{"compound": "Mg2ZnSi (magnesium zinc silicide)", "space_group": "No. 38", "system": "(010) surface, slab thickness = 5.8 Å", "method": "HSE06", "density of states within about 0.2 eV of the Fermi energy [states/eV per atom]": 0.326}
{"compound": "HfRuSi (hafnium ruthenium silicide)", "space_group": "No. 62", "system": "(100) surface, slab thickness = 6.4 Å", "method": "r2SCAN", "density of states within about 0.2 eV of the Fermi energy [states/eV per atom]": 0.795}
{"compound": "CoNi4Cu", "space_group": "P4/mmm", "method": "HSE06", "remark": "doubtful: the cells may be in different spin or electronic states, so their differences needn't come from the stated change", "density of states within about 0.2 eV of the Fermi energy [states/eV per atom]": 0.455, "spin polarisation near the Fermi level [%]": -53.14, "largest on-site spin moment [μB]": 2.093}
{"compound": "BaIrRhB2", "space_group": "I-4m2", "system": "(100) surface, 5.8 Å film", "method": "r2SCAN+SOC", "density of states within about 0.2 eV of the Fermi energy [states/eV per atom]": 0.409}
{"compound": "intermetallic Mg2ScSn3", "system": "thin (100)-oriented layer, thickness ≈ 9 Å, indexed as {110} in the underlying tetragonal cell, Zn substituted for the outermost Mg", "method": "LDA", "density of states within about 0.2 eV of the Fermi energy [states/eV per atom]": 0.551}
{"compound": "SrCuO2 (strontium copper oxide)", "space_group": "No. 63", "system": "(100) surface, slab thickness = 5.4 Å", "method": "r2SCAN", "density of states within about 0.2 eV of the Fermi energy [states/eV per atom]": 0.332}
{"compound": "intermetallic Ra2Sn", "space_group": "No. 225", "system": "(311) surface, slab thickness = 10.2 Å", "method": "r2SCAN", "density of states within about 0.2 eV of the Fermi energy [states/eV per atom]": 0.920}
{"compound": "HfPt3Pd4", "space_group": "Immm", "system": "(010) surface, 8.0 Å film", "method": "r2SCAN+SOC", "density of states within about 0.2 eV of the Fermi energy [states/eV per atom]": 0.855}
{"compound": "intermetallic ZrAuAl2", "space_group": "No. 63", "system": "(001) surface, slab thickness = 13.4 Å", "method": "HSE06", "density of states within about 0.2 eV of the Fermi energy [states/eV per atom]": 0.561}
{"compound": "intermetallic Cu5In", "space_group": "No. 65", "system": "(100) surface, slab thickness = 7.6 Å", "method": "HSE06", "remark": "doubtful", "density of states within about 0.2 eV of the Fermi energy [states/eV per atom]": 0.260}
{"compound": "Fe2Co3", "system": "(0001) film, about 8 Å thick ({111} on the underlying cubic axes), with Ni for the outermost Co", "method": "r2SCAN", "density of states within about 0.2 eV of the Fermi energy [states/eV per atom]": 0.781, "spin polarisation near the Fermi level [%]": -62.83, "largest on-site spin moment [μB]": 3.037}
{"compound": "intermetallic Fe2PtPdNi2", "space_group": "No. 123", "method": "r2SCAN", "density of states within about 0.2 eV of the Fermi energy [states/eV per atom]": 0.929, "spin polarisation near the Fermi level [%]": -65.42, "largest on-site spin moment [μB]": 3.180}
{"compound": "Ti4AuInC2 (titanium gold indium carbide)", "space_group": "No. 187", "system": "(11-20) surface, slab thickness = 6.1 Å", "method": "PBEsol", "density of states within about 0.2 eV of the Fermi energy [states/eV per atom]": 0.678}
{"compound": "Ca2Rh6B (calcium rhodium boride)", "space_group": "No. 225", "system": "(111) surface, slab thickness = 14.0 Å", "method": "HSE06", "density of states within about 0.2 eV of the Fermi energy [states/eV per atom]": 0.477}
{"compound": "Nb3W4Mo4", "space_group": "C2/m", "system": "(110) surface, 8.9 Å film", "method": "r2SCAN+D3(BJ)", "density of states within about 0.2 eV of the Fermi energy [states/eV per atom]": 0.703}
{"compound": "Y3Se2 (yttrium selenide)", "space_group": "No. 167", "system": "(10-11) surface, slab thickness = 8.5 Å", "method": "HSE06", "density of states within about 0.2 eV of the Fermi energy [states/eV per atom]": 0.619}